Calculated properties

| Compound | Symmetry | Case | Functional | Remark | Isotropic component of the ¹⁷⁷Hf hyperfine tensor [MHz] | ¹⁷⁷Hf dipolar HFC A_dip (A∥ = A_iso + 2A_dip) [MHz] |
|---|---|---|---|---|---|---|
| monoclinic HfO2 | - | lutetium incorporated on the hafnium sublattice next to indium incorporated on the hafnium sublattice, charge -1, spin 1/2, about C1 symmetry, nucleus: Hf with 7 O at 2.05 to 2.21 Å, 2.1 Å from the atom with the most spin | PBEsol on HSE06 geometries | this charge is never the stable one; the isotropic part lacks core polarization | -15.5 | -0.42 |
| ZrHfO4 | Pc | gallium incorporated on the hafnium sublattice next to gallium incorporated on the hafnium sublattice, polar orthorhombic phase, Hf and Zr in alternate (001) planes, charge -1, spin 1/2, about C1 symmetry, nucleus: Hf with 7 O at 2.04 to 2.31 Å, 3.6 Å from the atom with the most spin | DD-PBE0 on HSE06 geometries | this charge is never the stable one; the isotropic part lacks core polarization | -7.39 | 0.61 |
| HfSiO4 | I41/amd | Si on Hf's site next to interstitial H, charge +2, spin 1/2, about C1 symmetry, nucleus: Hf with 8 O at 2.05 to 2.56 Å, 2.15 Å from the atom with the most spin | DD-PBE0 on HSE06 geometries | the isotropic part lacks core polarization | -16.5 | 0.60 |